When half-Heusler FeTiTe is calculated with DD-r²SCANH with spin-orbit coupling, the calculated band gap is 1.61 eV.